First-principles data

We ran DFT-r2SCAN on CaGa<sub>3</sub>Pd<sub>2</sub> (P6/mmm, #191) and found that its Bader volume averaged over Ca sites is 13.8 Å3, its Bader volume averaged over Pd sites is 20.8 Å3 and its Bader volume averaged over Ga sites is 17.2 Å3. When RbKTl2I4 (P2/m) is calculated with r²SCAN shifted to the HSE06 gap + spin-orbit coupling, the photon energy hν at the 1 per micron onset of direct absorption is 3.45 eV, the calculated optical absorption onset relative to E<sub>g</sub> is 0.09 eV, the photon energy hν at the 10 per micron onset of direct absorption is 3.87 eV, the direct absorption coefficient at 589 nm is 0.00 per μm and the maximum theoretical PV efficiency for a 0.5-micrometer-thick absorber (direct absorption only) is 1.5 %. When IrMg<sub>3</sub> (P6<sub>3</sub>/mmc, #194) is calculated with DFT-r2SCAN (remark: metallic, and in good metals electrons carry most of the heat), the Pugh's ductility index (B/G) is 2.56, the compressional wave velocity is 4.60 km s⁻¹, the S-wave velocity V<sub>S</sub> is 2.33 km s⁻¹, the Debye sound velocity v<sub>D</sub> is 2.61 km s⁻¹, the Debye temperature T<sub>D</sub> is 294 K and the minimum lattice thermal conductivity κ<sub>min</sub> is 0.74 W/(m K). We ran DFT-r2SCAN on Au<sub>3</sub>La<sub>2</sub>Y (Cmmm, #65) and found that its unscreened Drude ħω_p is 4.52 eV, its smallest principal value of unscreened ħω_p is 4.02 eV, its lowest plasmon excitation energy is 11.85 eV, its plasmonic quality factor −ε<sub>1</sub>/ε<sub>2</sub> at 633 nm is 0.37, its solar absorptivity of the opaque material is 38 % and its visible light transmittance of a 10 nm film is 34 %. We ran r²SCAN+U on F<sub>10</sub>HMnPb<sub>2</sub> (P-1, #2) and found that its first-neighbor distance r(H–F) is 1.13 Å, its first-neighbor distance r(Mn–F) is 1.80 Å and its first-neighbor distance r(Pb–F) is 2.34 Å. We ran DFT-r2SCAN on IrZn3 (Pmmn) and found that its interband ε<sub>2</sub> at 3 eV is 12 and its interband ε<sub>2</sub> at 5 eV is 9.1. We ran DFT-r2SCAN on IrMoNb<sub>6</sub> (Amm2, #38) and found that its principal EFG component V<sub>zz</sub> at the Mo site is -5.05 ×10²¹ V/m², its EFG asymmetry (Mo) is 0.10, its magnitude of C<sub>Q</sub>(Mo) is 2.69 MHz and its highest ν<sub>NQR</sub>(Mo) is 0.804 MHz. When Br<sub>3</sub>Eu<sub>3</sub>Sb (Pm-3m, #221) is calculated with r²SCAN+rVV10, the magnitude of the spin contribution to the europium magnetic moment in the presence of SOC is 6.86 Bohr magnetons and the total spin magnetization with SOC is 20.94 μB per formula unit. When CPdTi<sub>2</sub> (R-3m, #166) is calculated with DFT-r2SCAN, the L* value is 72, the a* value is 0.00, the b* coordinate in CIELAB colour space is -2 and the metric chroma C*<sub>ab</sub> is 2. When TaCuTe2 (P21/m, no. 11) is calculated with DFT-HSE06, the calculated band gap including spin-orbit coupling is 0.00 eV. We ran r²SCAN+U on CuF<sub>3</sub>Li (Cc, #9) and found that its net magnetization is 0.00 Bohr magnetons per atom. We ran DFT-r2SCAN on La5Ge3C (P63/mcm) and found that its Bader volume averaged over La sites is 24.2 Å3, its Bader volume averaged over Ge sites is 35.6 Å3 and its Bader volume averaged over C sites is 18.7 Å3. We ran r²SCAN+rVV10 on P<sub>2</sub>S<sub>6</sub>U (P4<sub>2</sub>/m, #84) and found that its convex hull distance ΔE<sub>hull</sub> is 0.0 meV/atom, its cohesion energy is 4.32 eV atom⁻¹, its calculated density is 3.59 g/cm3 and its formation energy E<sub>f</sub> calculated with spin–orbit coupling (SOC) is -0.812 eV atom⁻¹. When Ni4PtSn (P6/mmm) is calculated with DFT-r2SCAN, the magnitude of the spin contribution to the nickel magnetic moment in the presence of SOC is 0.57 Bohr magnetons, the magnitude of the spin contribution to the platinum magnetic moment in the presence of SOC is 0.14 Bohr magnetons and the total spin magnetization with SOC is 2.19 μB per formula unit. When Ca<sub>2</sub>Ni<sub>3</sub>PtSn<sub>4</sub> (P-4m2, #115) is calculated with DFT-r2SCAN, the principal EFG component V<sub>zz</sub> at the Ca site is 0.46 ×10²¹ V/m², the EFG asymmetry (Ca) is 0.34, the magnitude of C<sub>Q</sub>(Ca) is 0.450 MHz and the highest ν<sub>NQR</sub>(Ca) is 0.095 MHz. We ran DFT-r2SCAN on GeLi<sub>2</sub>MnSe<sub>4</sub> (Pc, #7) and found that its selenium 4p band centre (filled states only, valence band top at zero) is -2.00 eV.